Relaxed structures from a DFT study of an O vacancy near the interface of amorphous Al2O3 on β-Ga2O3(-201)

They can include metastable forms and reference structures, such as a clean host or a free molecule. Learned potentials proposed many of the starting structures, and made any amorphous part.

A periodic cell (Al48Ga60O161), relaxed in r2SCAN:
269
Lattice="10.5862 0 0 0.3246 10.5813 0 0 0 25.3893" pbc="T T T"
Al 0.468 9.918 0.033
Ga 5.961 8.677 0.105
Ga 3.686 6.644 0.232
Ga 7.838 0.142 0.436
Ga 9.884 2.24 0.364
Ga 1.715 4.23 0.418
O 5.457 6.936 0.745
O 3.407 4.838 0.775
O 1.011 2.653 1.018
O 0.436 5.516 1.023
O 7.615 9.055 0.978
O 8.403 6.126 1.139
O 4.767 9.954 1.065
O 9.595 0.467 1.165
O 3.874 1.892 1.247
O 6.197 4.018 1.169
O 2.602 7.699 1.244
O 6.662 1.434 1.252
O 8.765 3.378 1.348
O 10.493 8.494 1.284
O 1.851 10.423 1.291
Ga 6.446 5.883 2.022
Ga 4.337 3.761 2.101
Ga 2.079 1.599 2.23
Ga 1.043 7.18 2.236
Ga 8.691 8.017 2.179
Ga 3.206 9.266 2.173
Ga 5.058 0.79 2.45
Ga 7.266 2.895 2.524
Ga 9.364 4.947 2.476
Ga 10.846 10.105 2.634
O 2.75 3.216 3.134
O 4.931 5.313 3.112
O 7.118 7.357 3.124
O 9.9 6.71 3.238
O 3.315 0.366 3.293
O 5.503 2.516 3.339
O 7.666 4.631 3.356
O 2.08 6.025 3.402
O 4.293 8.175 3.39
O 1.498 8.825 3.393
O 9.254 9.443 3.428
O 0.63 1.079 3.462
O 10.523 3.91 3.52
O 6.467 10.237 3.483
O 8.34 1.749 3.585
Ga 3.784 6.491 3.976
Ga 5.988 8.521 4.024
Ga 1.653 4.36 4.07
Ga 7.796 0.089 4.169
Ga 10.017 2.259 4.166
Ga 9.756 6.878 5.126
Ga 3.196 0.513 5.163
Ga 5.38 2.642 5.213
Ga 7.563 4.764 5.22
Ga 1.386 8.946 5.247
O 4.903 0.945 5.716
O 9.275 5.196 5.72
O 0.854 7.27 5.737
O 7.084 3.07 5.753
O 3.072 9.421 5.751
O 4.221 3.842 5.937
O 1.488 4.484 5.934
O 6.406 5.96 5.941
O 3.665 6.604 5.874
O 8.608 8.052 5.943
O 5.863 8.706 5.903
O 7.689 0.256 6.005
O 2.062 1.712 5.961
O 9.873 2.386 6.006
O 10.794 10.163 5.974
Ga 4.854 5.377 6.946
Ga 0.508 1.127 6.986
Ga 8.109 2.021 7.029
Ga 2.681 3.249 6.971
Ga 10.292 4.141 6.995
Ga 1.9 6.229 6.964
Ga 7.056 7.482 6.958
Ga 4.102 8.345 6.952
Ga 9.238 9.58 6.985
Ga 6.258 10.475 6.984
O 9.323 0.767 8.017
O 6.553 1.433 8.032
O 0.925 2.894 7.998
O 8.739 3.562 8.039
O 3.109 5.015 7.993
O 0.354 5.652 8.023
O 5.285 7.115 7.984
O 2.532 7.772 7.973
O 7.466 9.22 7.998
O 4.724 9.881 7.999
O 1.536 0.07 8.241
O 3.719 2.197 8.227
O 5.886 4.322 8.232
O 8.075 6.424 8.238
O 10.26 8.527 8.246
Ga 3.244 0.503 8.761
Ga 5.407 2.642 8.802
Ga 7.576 4.754 8.816
Ga 9.777 6.841 8.799
Ga 1.383 8.955 8.773
Ga 0.796 3.045 9.843
Ga 5.179 7.241 9.842
Ga 7.354 9.352 9.848
Ga 9.203 0.904 9.863
Ga 2.985 5.151 9.854
O 0.301 1.373 10.459
O 2.485 3.478 10.453
O 4.666 5.588 10.483
O 6.856 7.688 10.478
O 9.026 9.816 10.477
O 3.14 0.639 10.64
O 4.017 8.431 10.636
O 1.25 9.096 10.649
O 8.06 2.093 10.697
O 5.305 2.769 10.688
O 10.231 4.233 10.667
O 7.464 4.878 10.708
O 1.831 6.344 10.672
O 9.652 6.979 10.687
O 6.215 10.556 10.668
Ga 1.362 0.268 11.616
Ga 2.462 7.873 11.647
Ga 4.645 9.972 11.615
Ga 6.493 1.52 11.667
Ga 3.555 2.405 11.658
Ga 8.677 3.655 11.663
Ga 5.699 4.52 11.731
Ga 0.27 5.772 11.672
Ga 7.89 6.613 11.72
Ga 10.088 8.733 11.669
O 2.031 1.774 12.673
O 4.136 3.945 12.723
O 8.549 8.136 12.734
O 2.869 9.609 12.672
O 10.717 10.279 12.687
O 4.758 1.173 12.755
O 6.932 3.27 12.803
O 9.095 5.376 12.818
O 6.332 6.047 12.765
O 0.663 7.54 12.793
O 9.721 2.631 12.905
O 1.298 4.728 12.892
O 5.659 8.925 12.89
O 7.508 0.476 12.952
O 3.44 6.877 12.988
Ga 0.877 3.013 13.3
Ga 9.237 0.928 13.354
Ga 7.368 9.342 13.364
Ga 2.981 5.169 13.466
Ga 5.154 7.262 13.457
Al 2.739 9.747 14.419
Al 4.644 1.193 14.525
Al 6.879 3.325 14.572
Al 9.113 5.433 14.606
Al 0.486 7.676 14.573
O 4.398 10.138 14.97
O 10.715 6.008 15.134
O 1.285 0.288 15.181
O 9.165 1.14 15.213
O 6.287 1.726 15.152
O 0.88 2.985 15.168
O 8.52 3.808 15.231
O 2.069 8.277 15.167
O 5.67 4.466 15.273
O 2.899 5.104 15.299
O 5.276 7.318 15.345
O 7.243 9.385 15.264
O 3.556 2.308 15.391
O 7.947 6.562 15.367
O 9.9 8.802 15.439
Al 1.918 1.746 16.015
Al 9.895 2.786 16.028
Al 6.337 6.005 15.963
Al 7.035 0.411 16.111
Al 4.028 3.91 16.113
Al 10.486 10.446 16.145
Al 5.432 8.957 16.181
Al 8.394 8.106 16.305
Al 1.338 5.197 16.42
Al 2.228 8.343 16.96
O 5.521 0.023 17.059
O 0.103 1.487 17.134
O 10.445 4.205 17.14
O 8.284 0.071 17.292
O 6.748 8.109 17.346
O 3.853 9.002 17.277
O 2.508 4.12 17.412
O 1.442 6.806 17.354
O 0.948 9.532 17.448
O 2.574 1.035 17.571
O 6.741 5.384 17.569
O 4.955 3.598 17.706
O 9.279 7.206 17.671
Al 4.002 0.077 17.931
Al 1.018 0.488 18.298
Al 8.192 5.993 18.367
Al 6.6 3.803 18.621
Al 3.635 4.153 18.727
Al 0.282 7.442 18.703
Al 7.741 0.565 18.922
Al 10.186 4.11 18.876
O 8.419 4.268 18.92
O 6.611 1.961 18.981
Al 6.606 8.291 19.117
O 10.64 5.758 19.54
O 3.966 5.636 19.594
O 2.024 7.974 19.59
O 4.357 0.465 19.657
O 7.498 6.852 19.739
O 4.883 8.369 19.687
O 7.498 9.657 19.739
O 0.42 2.894 19.847
O 9.107 0.726 19.936
O 10.233 8.609 19.916
O 1.127 0.199 19.958
O 3.422 2.942 20.004
Al 3.514 7.245 20.102
Al 5.143 2.105 20.157
O 5.83 3.948 20.288
Al 1.882 3.069 20.832
Al 4.388 9.729 20.79
Al 10.499 1.286 20.937
Al 1.176 9.129 20.854
Al 9.028 9.616 20.914
Al 5.023 5.354 21.166
Al 0.297 5.818 21.297
Al 7.984 6.525 21.418
O 1.651 4.67 21.644
O 2.896 9.426 21.742
O 9.211 5.239 21.819
O 4.082 6.872 21.752
O 5.496 1.659 21.881
O 10.582 10.238 21.925
O 1.533 1.822 21.959
O 6.378 6.228 22.021
O 0.888 7.329 21.967
O 8.632 8.056 21.953
O 5.545 9.38 22.049
O 9.478 2.221 22.236
O 7.808 0.015 22.299
O 4.329 4.317 22.51
Al 6.154 0.141 22.717
Al 5.475 7.668 22.805
Al 5.566 3.114 22.942
Al 8.878 3.739 22.904
Al 2.704 4.765 23.103
Al 9.245 0.66 23.244
O 7.161 3.704 23.46
Al 3.094 9.42 23.55
Al 1.734 1.728 23.691
Al 0.997 7.359 23.712
Al 8.624 8.277 23.717
O 6.903 7.95 23.958
O 3.063 0.542 24.072
O 2.14 3.416 24.1
O 2.255 6.139 24.134
O 4.276 8.188 24.138
O 9.881 7.03 24.218
O 1.519 8.951 24.23
O 0.232 1.025 24.343
O 9.755 4.157 24.378
O 9.41 9.729 24.389
O 5.263 2.409 24.49
O 6.184 10.52 24.451
O 8.256 1.665 24.655
Al 4.476 0.918 25.193
Al 6.857 2.854 25.242
Al 9.605 5.651 25.293

A periodic cell (Al48Ga60O161, charge +2), relaxed in r2SCAN:
269
Lattice="10.5862 0 0 0.3246 10.5813 0 0 0 25.3893" pbc="T T T"
Al 0.472 9.934 0.036
Ga 5.977 8.665 0.108
Ga 9.893 2.238 0.345
Ga 3.69 6.646 0.255
Ga 7.837 0.137 0.427
Ga 1.718 4.231 0.417
O 3.4 4.845 0.814
O 5.459 6.932 0.773
O 0.999 2.669 1.04
O 0.443 5.52 1.04
O 7.62 9.053 0.997
O 8.414 6.116 1.149
O 4.779 9.955 1.088
O 9.603 0.466 1.167
O 6.178 4.036 1.231
O 6.674 1.422 1.298
O 3.876 1.9 1.278
O 8.683 3.361 1.283
O 2.61 7.7 1.272
O 10.49 8.493 1.302
O 1.857 10.432 1.313
Ga 4.33 3.758 2.122
Ga 6.423 5.876 2.053
Ga 2.076 1.601 2.236
Ga 1.038 7.186 2.245
Ga 8.691 8.019 2.186
Ga 3.209 9.274 2.186
Ga 5.06 0.783 2.469
Ga 9.34 4.957 2.473
Ga 7.246 2.884 2.563
Ga 10.843 10.108 2.635
O 7.115 7.349 3.143
O 2.737 3.215 3.16
O 4.914 5.312 3.155
O 3.312 0.368 3.312
O 9.885 6.711 3.252
O 5.489 2.51 3.371
O 7.667 4.62 3.376
O 2.059 6.03 3.418
O 4.288 8.176 3.408
O 1.487 8.831 3.407
O 9.254 9.443 3.445
O 0.626 1.08 3.479
O 10.496 3.905 3.5
O 6.464 10.231 3.51
O 8.341 1.748 3.6
Ga 3.76 6.499 3.981
Ga 5.982 8.517 4.031
Ga 1.623 4.364 4.059
Ga 7.795 0.087 4.175
Ga 10.014 2.257 4.172
Ga 9.732 6.886 5.131
Ga 3.175 0.515 5.174
Ga 5.359 2.64 5.235
Ga 7.548 4.764 5.236
Ga 1.359 8.958 5.254
O 4.88 0.944 5.726
O 9.26 5.201 5.715
O 0.828 7.28 5.732
O 7.066 3.071 5.754
O 3.048 9.424 5.753
O 4.201 3.843 5.944
O 1.463 4.486 5.921
O 6.385 5.96 5.941
O 3.64 6.606 5.873
O 8.581 8.056 5.944
O 5.842 8.7 5.905
O 7.669 0.258 6.009
O 2.041 1.715 5.966
O 9.856 2.395 6.007
O 10.768 10.173 5.982
Ga 4.832 5.38 6.948
Ga 1.873 6.235 6.95
Ga 0.482 1.138 6.997
Ga 8.085 2.025 7.033
Ga 2.655 3.253 6.972
Ga 10.267 4.146 6.995
Ga 7.029 7.484 6.964
Ga 4.075 8.348 6.952
Ga 9.209 9.588 6.994
Ga 6.236 10.476 6.989
O 9.295 0.782 8.02
O 6.525 1.442 8.023
O 0.898 2.909 7.996
O 8.706 3.574 8.025
O 3.078 5.02 7.973
O 0.326 5.664 8.005
O 5.25 7.113 7.976
O 2.498 7.778 7.956
O 7.435 9.22 7.998
O 4.696 9.887 7.985
O 1.52 0.071 8.222
O 3.701 2.197 8.216
O 5.867 4.319 8.223
O 8.053 6.413 8.217
O 10.239 8.525 8.222
Ga 3.221 0.507 8.76
Ga 5.382 2.645 8.806
Ga 7.55 4.757 8.827
Ga 9.744 6.848 8.786
Ga 1.353 8.966 8.759
Ga 0.749 3.064 9.849
Ga 2.945 5.153 9.828
Ga 5.134 7.239 9.84
Ga 9.165 0.92 9.876
Ga 7.316 9.348 9.86
O 0.274 1.381 10.42
O 2.452 3.481 10.416
O 6.817 7.673 10.434
O 8.994 9.822 10.431
O 4.625 5.58 10.45
O 3.114 0.646 10.623
O 10.143 4.252 10.6
O 1.79 6.342 10.632
O 3.966 8.458 10.56
O 1.211 9.113 10.619
O 6.173 10.566 10.631
O 8.009 2.104 10.69
O 5.275 2.772 10.68
O 7.414 4.879 10.702
O 9.599 6.994 10.654
Ga 1.313 0.282 11.616
Ga 3.515 2.4 11.632
Ga 0.187 5.787 11.625
Ga 2.415 7.901 11.593
Ga 4.618 9.957 11.599
Ga 6.464 1.503 11.675
Ga 8.63 3.669 11.681
Ga 5.662 4.523 11.722
Ga 7.826 6.637 11.739
Ga 10.024 8.757 11.67
O 1.987 1.791 12.636
O 2.846 9.621 12.641
O 10.654 10.314 12.628
O 4.733 1.182 12.723
O 4.08 3.954 12.701
O 6.267 6.053 12.745
O 0.639 7.524 12.719
O 8.474 8.183 12.672
O 6.876 3.293 12.822
O 1.2 4.684 12.772
O 9.027 5.397 12.814
O 5.633 8.911 12.841
O 9.679 2.621 12.87
O 3.433 6.903 12.877
O 7.444 0.483 12.981
Ga 2.863 5.225 13.245
Ga 0.821 2.993 13.326
Ga 9.175 0.928 13.402
Ga 5.119 7.275 13.495
Ga 7.32 9.346 13.485
Al 2.765 9.706 14.404
Al 4.634 1.179 14.481
Al 0.495 7.633 14.506
Al 6.839 3.407 14.593
Al 9.046 5.463 14.637
O 4.418 10.142 14.962
O 2.712 5.134 15.065
O 10.687 5.98 15.086
O 2.104 8.203 15.085
O 1.308 0.209 15.178
O 9.296 1.161 15.202
O 0.887 2.942 15.178
O 8.498 3.81 15.248
O 6.117 1.904 15.266
O 3.503 2.286 15.342
O 5.578 4.534 15.335
O 9.939 8.755 15.259
O 7.13 9.22 15.28
O 7.908 6.543 15.448
O 5.171 7.314 15.361
Al 3.866 4.003 15.749
Al 1.887 1.651 16.015
Al 9.887 2.72 16.037
Al 6.299 6.11 16.076
Al 5.508 9.011 16.148
Al 10.416 10.34 16.114
Al 1.315 5.22 16.337
Al 8.425 8.366 16.362
Al 2.26 8.273 16.87
Al 6.01 1.683 17.017
O 5.376 0.093 17.246
O 0.075 1.415 17.167
O 10.573 4.161 17.151
O 8.93 9.995 17.186
O 2.867 4.252 17.257
O 1.477 6.759 17.317
O 3.848 8.943 17.255
O 6.663 8.02 17.383
O 0.991 9.407 17.448
O 2.534 0.991 17.602
O 6.681 5.263 17.628
O 9.297 7.212 17.668
O 5.18 3.03 17.907
O 7.408 1.956 18.068
Al 4.17 10.512 18.078
Al 0.963 0.383 18.301
Al 8.13 6.074 18.318
Al 8.127 0.334 18.58
Al 3.883 4.084 18.633
Al 0.307 7.478 18.647
Al 6.875 3.687 18.655
Al 10.256 4.187 18.878
O 8.511 4.407 18.987
Al 6.614 8.351 19.12
O 4.236 5.584 19.523
O 0.181 5.792 19.54
O 2.096 7.91 19.636
O 7.577 9.718 19.631
O 7.471 6.893 19.743
O 4.881 8.456 19.675
O 4.318 0.515 19.775
O 9.233 0.687 19.845
O 0.413 2.926 19.86
O 10.283 8.595 19.933
O 1.216 0.146 19.966
O 3.358 3.059 19.998
Al 3.618 7.187 20.027
O 5.941 3.671 20.273
Al 4.843 2.139 20.399
Al 1.83 3.163 20.848
Al 10.567 1.271 20.918
Al 1.225 9.076 20.884
Al 9.062 9.643 20.887
Al 4.381 9.714 20.873
Al 5.13 5.304 21.152
Al 0.352 5.894 21.286
Al 8.038 6.54 21.39
O 1.685 4.735 21.684
O 4.168 6.829 21.7
O 9.277 5.276 21.823
O 2.915 9.425 21.826
O 1.594 1.858 21.947
O 8.641 8.084 21.944
O 10.608 10.259 21.924
O 5.426 1.639 22.005
O 6.456 6.162 22.03
O 0.922 7.387 22.009
O 5.601 9.344 22.062
O 9.518 2.231 22.22
O 7.825 0.056 22.262
O 4.39 4.282 22.489
Al 6.186 0.115 22.743
Al 5.522 7.629 22.805
Al 8.94 3.759 22.893
Al 5.63 3.116 23.036
Al 2.762 4.775 23.114
Al 9.27 0.668 23.223
O 7.229 3.72 23.498
Al 3.124 9.422 23.613
Al 1.772 1.734 23.684
Al 1.033 7.37 23.747
Al 8.656 8.268 23.71
O 6.936 7.923 23.972
O 3.103 0.556 24.105
O 2.189 3.424 24.111
O 2.311 6.149 24.155
O 9.911 7.03 24.231
O 4.314 8.166 24.152
O 0.264 1.035 24.343
O 1.55 8.953 24.289
O 9.808 4.15 24.391
O 9.422 9.731 24.382
O 6.221 10.511 24.482
O 5.339 2.436 24.584
O 8.276 1.647 24.656
Al 4.518 0.939 25.224
Al 6.959 2.892 25.317
Al 9.623 5.652 25.296

A periodic cell (Al48Ga60O161, charge +1, net moment 1 μB), relaxed in r2SCAN:
269
Lattice="10.5862 0 0 0.3246 10.5813 0 0 0 25.3893" pbc="T T T"
Al 0.471 9.916 0.037
Ga 5.969 8.673 0.111
Ga 3.689 6.647 0.232
Ga 7.845 0.137 0.442
Ga 9.89 2.241 0.368
Ga 1.719 4.23 0.418
O 3.409 4.84 0.791
O 5.46 6.934 0.761
O 1.016 2.657 1.034
O 0.436 5.512 1.038
O 7.615 9.055 0.998
O 4.771 9.95 1.079
O 9.601 0.464 1.177
O 6.206 4.013 1.178
O 8.405 6.123 1.155
O 6.667 1.429 1.266
O 3.879 1.891 1.258
O 2.61 7.693 1.261
O 10.496 8.488 1.298
O 1.857 10.42 1.303
O 8.786 3.374 1.377
Ga 6.454 5.88 2.028
Ga 4.342 3.758 2.105
Ga 2.084 1.597 2.236
Ga 1.048 7.174 2.242
Ga 8.697 8.013 2.186
Ga 3.212 9.264 2.179
Ga 5.067 0.787 2.452
Ga 7.275 2.891 2.526
Ga 9.374 4.94 2.483
Ga 10.852 10.101 2.638
O 4.94 5.308 3.123
O 7.125 7.353 3.14
O 2.761 3.21 3.151
O 9.906 6.704 3.25
O 3.323 0.364 3.302
O 5.51 2.513 3.347
O 7.673 4.627 3.367
O 2.084 6.022 3.416
O 4.298 8.174 3.404
O 1.502 8.821 3.403
O 9.262 9.437 3.442
O 0.637 1.074 3.474
O 10.529 3.909 3.541
O 6.471 10.236 3.497
O 8.343 1.747 3.6
Ga 3.789 6.488 3.974
Ga 5.994 8.519 4.026
Ga 1.66 4.356 4.074
Ga 7.803 0.085 4.171
Ga 10.023 2.255 4.167
Ga 9.765 6.871 5.133
Ga 3.204 0.507 5.167
Ga 5.388 2.636 5.216
Ga 7.571 4.757 5.225
Ga 1.393 8.941 5.252
O 4.908 0.941 5.724
O 9.281 5.193 5.73
O 0.86 7.266 5.745
O 7.089 3.067 5.762
O 3.079 9.418 5.759
O 4.231 3.834 5.944
O 1.498 4.478 5.939
O 6.416 5.952 5.949
O 3.674 6.598 5.876
O 5.872 8.699 5.906
O 7.697 0.248 6.009
O 2.072 1.705 5.968
O 9.881 2.38 6.01
O 8.617 8.044 5.951
O 10.803 10.156 5.982
Ga 4.861 5.371 6.949
Ga 0.516 1.122 6.989
Ga 8.117 2.015 7.03
Ga 2.69 3.243 6.975
Ga 10.3 4.134 6.996
Ga 1.909 6.222 6.965
Ga 7.064 7.475 6.961
Ga 4.11 8.339 6.952
Ga 9.246 9.573 6.989
Ga 6.267 10.469 6.985
O 9.33 0.762 8.019
O 6.561 1.427 8.033
O 0.933 2.889 8
O 8.747 3.556 8.04
O 3.117 5.011 7.995
O 0.362 5.646 8.023
O 5.291 7.11 7.986
O 2.54 7.766 7.972
O 7.472 9.213 8.001
O 4.733 9.875 7.999
O 1.546 0.062 8.24
O 3.729 2.189 8.228
O 5.895 4.314 8.233
O 8.085 6.416 8.238
O 10.27 8.518 8.245
Ga 3.253 0.496 8.76
Ga 5.415 2.635 8.801
Ga 7.584 4.748 8.815
Ga 9.785 6.834 8.798
Ga 1.392 8.949 8.771
Ga 0.804 3.039 9.846
Ga 5.187 7.235 9.844
Ga 9.211 0.897 9.866
Ga 2.993 5.145 9.856
Ga 7.361 9.345 9.851
O 0.311 1.364 10.45
O 2.495 3.47 10.444
O 4.676 5.58 10.474
O 6.865 7.679 10.468
O 9.036 9.807 10.467
O 3.15 0.63 10.635
O 4.025 8.426 10.631
O 1.26 9.088 10.644
O 8.067 2.087 10.689
O 5.314 2.761 10.683
O 10.238 4.229 10.658
O 7.473 4.87 10.702
O 1.838 6.339 10.667
O 9.661 6.972 10.682
O 6.222 10.55 10.663
Ga 1.37 0.261 11.613
Ga 2.47 7.867 11.647
Ga 4.654 9.966 11.617
Ga 6.503 1.512 11.667
Ga 3.563 2.399 11.655
Ga 8.686 3.649 11.661
Ga 5.707 4.513 11.728
Ga 0.277 5.766 11.672
Ga 7.897 6.607 11.718
Ga 10.095 8.727 11.666
O 2.036 1.771 12.659
O 4.142 3.941 12.711
O 8.554 8.134 12.722
O 2.878 9.602 12.667
O 10.723 10.276 12.674
O 4.766 1.165 12.75
O 6.94 3.262 12.796
O 9.102 5.369 12.811
O 6.338 6.042 12.752
O 0.67 7.533 12.787
O 7.522 0.466 12.942
O 9.735 2.621 12.89
O 1.31 4.718 12.881
O 5.673 8.914 12.879
O 3.453 6.866 12.978
Ga 0.886 3.006 13.303
Ga 9.248 0.923 13.355
Ga 7.377 9.337 13.37
Ga 2.989 5.162 13.467
Ga 5.163 7.255 13.457
Al 2.749 9.736 14.42
Al 4.651 1.182 14.525
Al 6.887 3.314 14.57
Al 9.12 5.423 14.604
Al 0.494 7.666 14.574
O 4.41 10.123 14.96
O 6.297 1.713 15.146
O 10.723 5.996 15.126
O 1.298 0.281 15.172
O 9.191 1.134 15.204
O 0.89 2.98 15.163
O 8.53 3.796 15.221
O 2.077 8.267 15.164
O 5.68 4.456 15.266
O 2.908 5.095 15.295
O 5.287 7.308 15.339
O 7.251 9.379 15.263
O 3.564 2.299 15.386
O 7.953 6.553 15.359
O 9.906 8.794 15.433
Al 1.926 1.737 16.018
Al 9.907 2.778 16.026
Al 6.346 5.993 15.963
Al 7.026 0.4 16.124
Al 4.035 3.9 16.115
Al 10.501 10.44 16.14
Al 5.433 8.944 16.186
Al 8.401 8.094 16.305
Al 1.344 5.188 16.422
Al 2.231 8.334 16.962
O 5.517 0.013 17.06
O 0.118 1.481 17.129
O 10.45 4.196 17.138
O 8.285 0.088 17.294
O 6.753 8.103 17.345
O 3.857 8.99 17.275
O 2.515 4.11 17.407
O 1.444 6.797 17.352
O 0.955 9.527 17.443
O 2.582 1.025 17.572
O 6.749 5.376 17.568
O 4.961 3.596 17.705
O 9.283 7.197 17.67
Al 4.004 0.064 17.94
Al 1.024 0.482 18.3
Al 8.198 5.984 18.371
Al 6.603 3.796 18.628
Al 3.639 4.146 18.728
Al 0.285 7.432 18.709
Al 7.743 0.562 18.929
Al 10.189 4.1 18.877
O 8.422 4.258 18.921
O 6.609 1.954 18.985
Al 6.61 8.283 19.119
O 10.64 5.749 19.543
O 3.967 5.628 19.599
O 2.026 7.966 19.592
O 4.359 0.455 19.664
O 7.502 6.844 19.742
O 4.886 8.361 19.693
O 7.5 9.651 19.741
O 9.106 0.72 19.948
O 0.422 2.886 19.85
O 10.236 8.602 19.919
O 1.127 0.192 19.961
O 3.425 2.934 20.005
Al 3.516 7.237 20.107
Al 5.144 2.097 20.163
O 5.832 3.941 20.295
Al 1.885 3.061 20.834
Al 4.39 9.719 20.797
Al 10.501 1.28 20.942
Al 1.178 9.123 20.855
Al 9.03 9.609 20.917
Al 5.024 5.346 21.17
Al 0.298 5.809 21.3
Al 7.985 6.517 21.422
O 1.651 4.662 21.649
O 2.896 9.417 21.749
O 9.213 5.232 21.829
O 4.082 6.864 21.76
O 5.498 1.65 21.888
O 10.585 10.231 21.933
O 1.536 1.816 21.964
O 6.38 6.221 22.027
O 0.89 7.317 21.974
O 8.634 8.048 21.957
O 5.54 9.372 22.064
O 9.481 2.215 22.248
O 7.809 0.004 22.313
O 4.329 4.311 22.517
Al 6.154 0.132 22.726
Al 5.477 7.657 22.811
Al 5.566 3.107 22.944
Al 8.88 3.733 22.914
Al 2.704 4.76 23.105
Al 9.249 0.653 23.247
O 7.161 3.695 23.472
Al 3.096 9.409 23.554
Al 1.737 1.722 23.694
Al 0.997 7.352 23.717
Al 8.627 8.274 23.718
O 6.906 7.944 23.969
O 3.063 0.532 24.082
O 2.141 3.412 24.108
O 2.254 6.129 24.15
O 9.882 7.026 24.23
O 4.275 8.171 24.154
O 1.522 8.942 24.242
O 0.236 1.022 24.355
O 9.753 4.148 24.396
O 9.411 9.725 24.402
O 5.259 2.403 24.496
O 6.186 10.513 24.465
O 8.259 1.664 24.672
Al 4.473 0.912 25.197
Al 6.852 2.845 25.24
Al 9.605 5.649 25.303
